Calculated properties

A Sn atom (in C6H18N3Sn; bonded to 3 N, and to O of the surface) of the adsorbed product of the step O-H* + Sn(NMe2)4 → O-Sn(NMe2)3* + HNMe2 on low-cristobalite SiO2 (101) facet terminated by single silanols at 4.9/nm² (surface concentration Γ = 0.61 nm⁻²) was studied in PBEsol ΔSCF on r2SCAN+rVV10 geometries (remark: not checked against measurements; the product may have lower forms), where its core-level Sn 3d5/2 binding-energy shift (relative to Sn bonded to 4 N in gaseous Sn(NMe2)4) equals 1.29 eV.

A Sn atom (in C6H18N3Sn; bonded to 3 N, and to Ru of the surface) of reacted Sn(NMe2)4 (split into C6H18N3Sn (on Al and Ru) and C2H6N (on Al and Ru)) on clean RuAl(110) (surface concentration Γ = 1.00 nm⁻²) was studied in RPBE ΔSCF on r2SCAN+rVV10 geometries (remark: not checked against measurements; other products may be lower), where its core-level Sn 3d5/2 binding-energy shift (relative to Sn bonded to 4 N in gaseous Sn(NMe2)4, after adding the adsorbate-free surface's work function) equals -1.48 eV.

Within PBEsol ΔSCF on r2SCAN+rVV10 geometries, a Sn atom (bonded to 4 O) of gaseous bis(acetylacetonato)tin (Sn(acac)2) (in the isolated-molecule limit) is found to have a core-level Sn 3d5/2 binding-energy shift (relative to Sn bonded to 4 C in gaseous SnMe4) of 0.59 eV.

A Sn atom (in C6H18N3Sn; bonded to 3 N, and to Rh of the surface) of reacted Sn(NMe2)4 (split into C6H18N3Sn (on Rh) and C2H6N (on Rh)) on adsorbate-free Rh (111) facet (surface concentration Γ = 1.01 nm⁻²) was studied in RPBE ΔSCF on r2SCAN+rVV10 geometries (remark: not checked against measurements; other products may be lower), where its core-level Sn 3d5/2 binding-energy shift (relative to Sn bonded to 4 N in gaseous Sn(NMe2)4, after adding the adsorbate-free surface's work function) equals -0.79 eV.

A surface Sn atom (bonded to 5 O, and to O of the adsorbate; 1.4 Å below the adsorbate-free surface's top heavy atom) beside the adsorbed product of the step MoO2Cl2 → MoO2Cl* + Cl* on bare rutile-phase SnO2 (110) substrate (surface concentration Γ = 0.78 nm⁻²) was studied in PBEsol ΔSCF on r2SCAN+rVV10 geometries (remark: its lab check passed, but had no case like this; the product may have lower forms), where its core-level Sn 3d5/2 binding-energy shift (relative to the substrate's own line) equals 0.40 eV.

Within r2SCAN ΔSCF on r2SCAN+rVV10 geometries, a Sn atom (bonded to 4 N, and to 2 Mo of the surface) of intact adsorbed Sn(NMe2)4 on adsorbate-free Mo (110) facet (surface concentration Γ = 0.89 nm⁻²) (remark: not checked against measurements; at best metastable, as a reacted form is lower) is found to have a core-level Sn 3d5/2 binding-energy shift (relative to Sn bonded to 4 N in gaseous Sn(NMe2)4, after adding the adsorbate-free surface's work function) of -1.35 eV, an initial-state part of the Sn 3d5/2 shift (relative to Sn bonded to 4 N in gaseous Sn(NMe2)4, after adding the adsorbate-free surface's work function) of 0.96 eV and a final-state (screening) part of the Sn 3d5/2 shift (relative to Sn bonded to 4 N in gaseous Sn(NMe2)4, after adding the adsorbate-free surface's work function) of -2.31 eV.

Within RPBE ΔSCF on r2SCAN+rVV10 geometries, a Sn atom (bonded to 4 Cl) of gaseous tin tetrachloride (SnCl4) (in the isolated-molecule limit) is found to have a core-level Sn 3d5/2 binding-energy shift (relative to Sn bonded to 4 C in gaseous SnMe4) of 3.55 eV.

A Sn atom (in C2H6NSn; bonded to N, and to Si of the surface) of reacted Sn(NMe2)4 (split into C2H6NSn (on Si and Ti), 2 × C2H6N (on Ti) and C2H6N (on Si)) on clean C54-TiSi2(001) slab (surface concentration Γ = 0.64 nm⁻²) was studied in RPBE ΔSCF on r2SCAN+rVV10 geometries (remark: not checked against measurements; the thin slab distorts; the surface is metastable, as it has a lower form; other products may be lower), where its core-level Sn 3d5/2 binding-energy shift (relative to Sn bonded to 4 N in gaseous Sn(NMe2)4, after adding the adsorbate-free surface's work function) equals -2.24 eV.